DFT results

r²SCAN run on NaRuAs (P4/nmm) finished: crystallographic density Dx = 5.78 g/cm^3, energy relative to the most stable decomposition products = -69 meV per atom, cohesive energy Ec = 3.91 eV per atom, DOS(EF) = 0.26 per eV per atom
r2SCAN+U run on K3Cr4F12 (P1) finished: maximum atomic magnetic moment μ_max = 3.07 μB, magnetic polarization J = 0.64 T, E(lowest non-FM order) − E(FM) = 14 meV per magnetic atom